First-principles data

r²SCAN+rVV10 predicts that Sr3BaCl8 (I4/mmm, no. 139) has a n(Ba 5p) per atom summed over filled states of 6.0, a band center ε_5p − E_VBM of occupied Ba states of -10.22 eV, a n(Cl 3p) per atom summed over filled states of 5.8 and a band center ε_3p − E_VBM of occupied Cl states of -1.21 eV.
r2SCAN predicts that Al2Pd4La3 (C2/m, no. 12) has an imaginary part of the interband dielectric function at 0.5 eV of 92, an imaginary part of the interband dielectric function at 0.75 eV of 51, an imaginary part of the interband dielectric function at 1 eV of 35, an imaginary part of the interband dielectric function at 1.25 eV of 27, an imaginary part of the interband dielectric function at 1.5 eV of 22 and an imaginary part of the interband dielectric function at 2 eV of 12.
r2SCAN gives B2 CdEu a nearest-neighbour Eu–Cd distance of 3.38 Å.
r2SCAN gives IrRuFeTi (F-43m, no. 216) a G of 120 GPa, an elastic modulus (E) of 309 GPa, a transverse contraction ratio of 0.29, a crystal density of 11.8 g cm⁻³, a B of 242 GPa and a Ranganathan–Ostoja-Starzewski anisotropy index of 0.03.
r²SCAN+rVV10 gives SbBrO2F6 (P2/c, no. 13) a nearest-neighbour Br–O distance of 1.59 Å and a nearest-neighbour Sb–F distance of 1.87 Å.
r2SCAN predicts that Au4RhBa8 (R-3m, no. 166) (remark: metallic, and in good metals electrons carry most of the heat) has a Pugh ratio (K/G) of 2.18, a longitudinal wave velocity of 2.19 km s⁻¹, a vt of 1.17 km s⁻¹, an average sound velocity of 1.31 km s⁻¹, a Debye temp. of 111 K and a minimum phonon thermal conductivity of 0.20 W/(m·K).
r2SCAN predicts that HfVAl (Imma) has a n(Hf 5d) per atom summed over filled states of 3.0, a normalized first moment of the occupied Hf 5d projected density of states about EF of -1.73 eV, a n(V 3d) per atom summed over filled states of 3.9, a normalized first moment of the occupied V 3d projected density of states about EF of -1.39 eV, a n(Al 3p) per atom summed over filled states of 2.5 and a normalized first moment of the occupied Al 3p projected density of states about EF of -2.84 eV.
r²SCAN+rVV10 gives AgCs2Cl7 (I4/mmm, no. 139) an energy offset between the first and second valence bands of 0.00 eV.
r2SCAN predicts that Sc3NbCo8 (R3m) has a n(Sc 3d) per atom summed over filled states of 2.0, a normalized first moment of the occupied Sc 3d projected density of states about EF of -2.28 eV, a n(Nb 4d) per atom summed over filled states of 4.4, a normalized first moment of the occupied Nb 4d projected density of states about EF of -2.62 eV, a n(Co 3d) per atom summed over filled states of 7.8 and a normalized first moment of the occupied Co 3d projected density of states about EF of -2.50 eV.
HSE06 predicts that Fe2BaCl8 (C2/c, no. 15) has a calculated minimum direct band gap of 3.70 eV.
r2SCAN predicts that Y2Rh4Ga3 (Cmce) has a n(Ga 4p) per atom summed over filled states of 2.1 and a normalized first moment of the occupied Ga 4p projected density of states about EF of -3.20 eV.
r²SCAN + spin-orbit coupling predicts that C23H32O6 (P1, no. 1) has a VB spin splitting of 2 meV and a conduction-band spin splitting of 0.00 meV.
r²SCAN+U predicts that V3P4O16 (P21/c, no. 14) has a G of 37.2 GPa, an elastic modulus (E) of 90.4 GPa, a transverse contraction ratio of 0.22, a crystal density of 3.07 g cm⁻³, a B of 47.1 GPa and a Ranganathan–Ostoja-Starzewski anisotropy index of 1.2.
r2SCAN gives GaCo6Sc12 (Im-3, no. 204) an EFG Vzz (Sc) of -1.91 ×10²¹ V/m², a Sc quadrupolar asymmetry parameter ηQ of 0.93, a magnitude of the Sc quadrupole coupling constant of 10.1 MHz, a highest-frequency Sc NQR line of 1.97 MHz, an EFG Vzz (Co) of 5.41 ×10²¹ V/m² and a Co quadrupolar asymmetry parameter ηQ of 0.73.
r2SCAN gives BiZnAu2 (P21/m, no. 11) a DOS at EF with SOC of 0.34 per eV per atom.
HSE06 gives RbKGa2H8 (R-3) a calculated minimum direct band gap of 6.24 eV and a calculated band gap with SOC of 6.05 eV.
r²SCAN+U shifted to the HSE06 gap predicts that CrInO3 (R-3, no. 148) has an index of refraction at 589 nm for light polarized perpendicular to the c-axis of 2.17 and a refractive index at 589 nm for light polarized along c of 2.13.
r²SCAN+U gives VYbO3 (P-1, no. 2) a spectral position of the reflectivity minimum of 620 nm and a R_min at the reflectivity dip of 10 %.
r2SCAN gives LaYAg2Sn2 (P3m1) an imaginary part of the interband dielectric function at 3 eV of 12 and an imaginary part of the interband dielectric function at 5 eV of 8.4.
r2SCAN gives Ni2InSi (P63/mmc) a volume-normalised absorption cross-section of a small spherical particle in water over 400–700 nm of 19 μm²/μm³ and a volume-normalised absorption cross-section of a small spherical particle in water over 700–1350 nm of 6.1 μm²/μm³.
r2SCAN predicts that ZnAg4La5 (P4/mmm, no. 123) has an imaginary part of the interband dielectric function at 0.5 eV of 47, an imaginary part of the interband dielectric function at 0.75 eV of 34, an imaginary part of the interband dielectric function at 1 eV of 25, an imaginary part of the interband dielectric function at 1.25 eV of 23, an imaginary part of the interband dielectric function at 1.5 eV of 18 and an imaginary part of the interband dielectric function at 2 eV of 13.
r2SCAN predicts that W5RhIr4 (P4/mmm) has an imaginary part of the interband dielectric function at 3 eV of 24 and an imaginary part of the interband dielectric function at 5 eV of 15.
r2SCAN gives InAgLa2 (Fm-3m, no. 225) a bare intraband plasma frequency ħω_p of 2.70 eV, an energy of the lowest plasmon mode of 10.71 eV, a plasmonic quality factor −ε1/ε2 at 633 nm of 0.05, an αs (opaque sample) of 42 %, a fraction of daylight transmitted by a 10-nm-thick film of 25 % and an absorptive part ε2 of the interband dielectric function averaged from 800 to 2500 nm of 38.
r2SCAN predicts that YIrPdIn (F-43m) has a calculated band gap Eg of 0.0 eV.